crystal  space group  theory  result
Ca2Ni3RhGa4  #115  r2SCAN  mean Bader charge (Ca) 1.41 e; mean Bader charge (Ni) -0.63 e; mean Bader charge (Rh) -0.90 e; mean Bader charge (Ga) -0.01 e
Hg5Tl2Te  #8  r2SCAN  mean Bader charge (Hg) -0.05 e; mean Bader charge (Tl) 0.39 e; mean Bader charge (Te) -0.53 e